Computed values

gas-phase reaction HCHO → CO + H2
functional: CCSD(T)//PBE0-D3(BJ)
remark: not checked against measurements
ΔH<sub>rxn</sub> at 298 K: -3.5 kJ mol⁻¹

gas-phase reaction Zn(iPr-amd)(C2H5) → ZnH(iPr-amd) + C2H4, iPr-amd: N,N'-diisopropylacetamidinate
functional: ωB97M-V//PBE0-D3(BJ)
remark: not checked against measurements
ΔH<sub>rxn</sub> at 298 K: 97.4 kJ mol⁻¹

the gas-phase reaction Al(CH3CH(CH2)CH3)2(MeCp) → AlH(CH3CH(CH2)CH3)(MeCp) + CH3C(CH2)CH3
functional: r²SCAN-D4//PBE0-D3(BJ)
remark: the same calculation in ωB97M-V missed its lab check
ΔH<sub>rxn</sub> at 298 K: 100.5 kJ mol⁻¹

gas-phase reaction Al(hfac)I2 → Al(hfac)I + I, hfac: hexafluoroacetylacetonate
functional: rev-vdW-DF2//PBE0-D3(BJ)
remark: not checked against measurements
ΔH<sub>rxn</sub> at 298 K: 273.3 kJ mol⁻¹

gas-phase oxidative addition Ir(C2H4)(acac) + HCl → IrH(C2H4)(acac)Cl, acac: acetylacetonate
functional: r²SCAN-D4//ωB97X-D3(BJ)
remark: the same calculation in ωB97M-V missed its lab check on transition metals' reaction enthalpies
heat of reaction ΔH at 298 K: -211.4 kJ mol⁻¹

gas-phase reaction AlH(CH3)Br → Al(CH3)Br + H
functional: optB88-vdW//PBE0-D3(BJ)
remark: not checked against measurements
ΔH<sub>rxn</sub> at 298 K: 337.7 kJ mol⁻¹

gas-phase reaction AlMe2Cl + H2O → AlMe2(OH) + HCl
functional: CCSD(T)//PBE0-D3(BJ)
remark: not checked against measurements
heat of reaction at 298 K (ΔH, negative if exothermic): 27.2 kJ mol⁻¹

gas-phase reaction MoHCp(CO)3 → MoH(CO)3 + Cp
functional: CCSD(T)//PBE0-D3(BJ)
remark: not checked against measurements
ΔH<sub>rxn</sub> at 298 K: 516.3 kJ mol⁻¹

gas-phase reaction InH2(NEtMe) → InH3 + MeN=CHMe
functional: ωB97M-V//PBE0-D3(BJ)
remark: not checked against measurements
heat of reaction at 298 K (ΔH, negative if exothermic): 89.5 kJ mol⁻¹
Gibbs free energy change of the reaction at 298 K and 1 bar: 44 kJ mol⁻¹
Gibbs free energy change of the reaction at 500 K and 1 bar: 12 kJ mol⁻¹
Gibbs free energy change of the reaction at 700 K and 1 bar: -19 kJ mol⁻¹

gas-phase reaction Al(CH3CH(CH3)O)(CH3)2 → Al(CH3CHO)(CH3)2 + CH3
functional: CCSD(T)//PBE0-D3(BJ)
remark: not checked against measurements
ΔH<sub>rxn</sub> at 298 K: 357.0 kJ mol⁻¹

gas-phase reaction Al(CH3CH(CH2)CH3)I2 → AlHI2 + CH3C(CH2)CH3
functional: PBE0-D3(BJ)
remark: the same calculation in ωB97M-V missed its lab check
ΔH<sub>rxn</sub> at 298 K: 125.8 kJ mol⁻¹
ΔS at 298 K and 1 bar: 160 J/(mol K)

gas-phase reaction Si2H6 → SiH(SiH3) + H2
functional: PBE0-D3(BJ)
heat of reaction at 298 K (ΔH, negative if exothermic): 245.7 kJ mol⁻¹
reaction entropy change at 298 K, 1 bar: 141 J/(mol K)

gas-phase abstraction Si(CH3)3(N(CH3)2) + OH → Si(CH2)(CH3)2(N(CH3)2) + H2O
functional: CCSD(T)//ωB97X-D3(BJ)
heat of reaction ΔH at 298 K: -73.5 kJ mol⁻¹

gas-phase reaction Al(CH3CH(CH2)CH3)2I → Al(CH3CH(CH2)CH3)(CH3CHCH2)I + CH3
functional: PBE0-D3(BJ)
remark: not checked against measurements
ΔH<sub>rxn</sub> at 298 K: 308.9 kJ mol⁻¹
ΔS at 298 K and 1 bar: 173 J/(mol K)

gas-phase reaction Al(CH3)I2 → AlI + CH3I
functional: optB88-vdW//PBE0-D3(BJ)
remark: not checked against measurements
ΔH<sub>rxn</sub> at 298 K: 236.6 kJ mol⁻¹

gas-phase reaction GaH2(OiPr) → GaH2(OH) + propene
functional: r²SCAN-D4//PBE0-D3(BJ)
remark: not checked against measurements
heat of reaction at 298 K (ΔH, negative if exothermic): 63.4 kJ mol⁻¹

gas-phase reaction La(OMe)3 → LaH(OMe)2 + HCHO
functional: ωB97M(2)//PBE0-D3(BJ)
remark: not checked against measurements
heat of reaction at 298 K (ΔH, negative if exothermic): 267.1 kJ mol⁻¹

gas-phase reaction MoOI4 → MoI4 + O
functional: RPBE//PBE0-D3(BJ)
remark: not checked against measurements
ΔH<sub>rxn</sub> at 298 K: 487.0 kJ mol⁻¹

gas-phase reaction SiBr2Cl2 → SiBrCl2 + Br
functional: RPBE//PBE0-D3(BJ)
ΔH<sub>rxn</sub> at 298 K: 326.7 kJ mol⁻¹

gas-phase reaction Si(NMe2)3(OiPr) → SiH(NMe2)3 + Me2CO
functional: PBE0-D3(BJ)
remark: not checked against measurements
heat of reaction at 298 K (ΔH, negative if exothermic): 169.3 kJ mol⁻¹
reaction entropy change at 298 K, 1 bar: 194 J/(mol K)

gas-phase reaction Si(CH3)3(OCH3) + SiH3NHSiH3 → Si(CH3)3(N(SiH3)2) + CH3OH, second reactant: a molecular model of an imide bridge; surface modeled: silicon nitride
functional: r²SCAN-D4//ωB97X-D3(BJ)
remark: not checked against measurements
heat of reaction ΔH at 298 K: 33.7 kJ mol⁻¹

gas-phase reaction SeH(hmds) → Se + SiMe3(NHSiMe3), hmds: bis(trimethylsilyl)amido
functional: ωB97M(2)//PBE0-D3(BJ)
remark: not checked against measurements
heat of reaction at 298 K (ΔH, negative if exothermic): 113.9 kJ mol⁻¹

protonolysis reaction MoO<sub>2</sub>I<sub>2</sub>(g) + N<sub>2</sub>H<sub>4</sub>(g) → MoO<sub>2</sub>(NH<sub>2</sub>NH)I(g) + HI(g)
functional: PBE0-D3(BJ)//ωB97X-D3(BJ)
remark: the same calculation in ωB97M-V missed its lab check on transition metals' reaction enthalpies
heat of reaction ΔH at 298 K: 17.8 kJ mol⁻¹

gas-phase reaction HfBr4 → HfBr3 + Br
functional: r²SCAN+rVV10//PBE0-D3(BJ)
remark: not checked against measurements
ΔH<sub>rxn</sub> at 298 K: 438.6 kJ mol⁻¹

gas-phase reaction Hf(NHMe)(OMe)3 → HfH(OMe)3 + HN=CH2
functional: ωB97M(2)//PBE0-D3(BJ)
remark: not checked against measurements
heat of reaction at 298 K (ΔH, negative if exothermic): 194.2 kJ mol⁻¹

gas-phase reaction Al(iPr)3 + H2O → Al(iPr)2(OH) + C3H8
functional: CCSD(T)//PBE0-D3(BJ)
remark: not checked against measurements
heat of reaction at 298 K (ΔH, negative if exothermic): -162.6 kJ mol⁻¹

the gas-phase reaction Zr(OMe)3(OEt) → ZrH(OMe)3 + MeCHO
functional: PBE0-D3(BJ)
remark: not checked against measurements
heat of reaction at 298 K (ΔH, negative if exothermic): 233.0 kJ mol⁻¹
reaction entropy change at 298 K, 1 bar: 158 J/(mol K)

the gas-phase reaction NbH5 + H2O → NbH4(OH) + H2
functional: ωB97M-V//PBE0-D3(BJ)
remark: not checked against measurements
heat of reaction at 298 K (ΔH, negative if exothermic): -188.8 kJ mol⁻¹
Gibbs free energy change of the reaction at 298 K and 1 bar: -178 kJ mol⁻¹
Gibbs free energy change of the reaction at 500 K and 1 bar: -172 kJ mol⁻¹
Gibbs free energy change of the reaction at 700 K and 1 bar: -167 kJ mol⁻¹

gas-phase reaction BiH2(NiPr2) → BiH2(NHiPr) + propene
functional: ωB97M-V//PBE0-D3(BJ)
remark: not checked against measurements
heat of reaction at 298 K (ΔH, negative if exothermic): 62.3 kJ mol⁻¹
Gibbs free energy change of the reaction at 298 K and 1 bar: 6 kJ mol⁻¹
Gibbs free energy change of the reaction at 500 K and 1 bar: -33 kJ mol⁻¹
Gibbs free energy change of the reaction at 700 K and 1 bar: -72 kJ mol⁻¹

gas-phase reaction Al(CH3CH(CH2)CH3)2(iPr-amd) → Al(CH3CH(CH2)CH3)(iPr-amd)(CH3) + CH3CHCH2, iPr-amd: N,N'-diisopropylacetamidinate
functional: r²SCAN+rVV10//PBE0-D3(BJ)
remark: not checked against measurements
ΔH<sub>rxn</sub> at 298 K: 82.3 kJ mol⁻¹

the gas-phase ligand exchange Rh(CH2CHCHCH2)Cp + AlCl3 → Rh(CH2CHCHCH2)Cl + AlCpCl2
functional: PW6B95-D3(BJ)//ωB97X-D3(BJ)
remark: not checked against measurements
heat of reaction ΔH at 298 K: 136.8 kJ mol⁻¹

protonolysis reaction RhF<sub>6</sub>(g) + N<sub>2</sub>H<sub>4</sub>(g) → Rh(NH<sub>2</sub>NH)F<sub>5</sub>(g) + HF(g)
functional: ωB97M-V//ωB97X-D3(BJ)
remark: this method missed its lab check on transition metals' reaction enthalpies; a species has a lower, rearranged form; a species is a high-lying quartet, not what would really form
heat of reaction ΔH at 298 K: -320.2 kJ mol⁻¹
ΔG<sub>r</sub> at 1 bar and 100 °C: -327.5 kJ mol⁻¹
ΔG<sub>r</sub> at 1 bar and 200 °C: -329.5 kJ mol⁻¹
ΔG<sub>r</sub> at 1 bar and 300 °C: -331.9 kJ mol⁻¹
ΔG<sub>r</sub> at 1 bar and 400 °C: -334.4 kJ mol⁻¹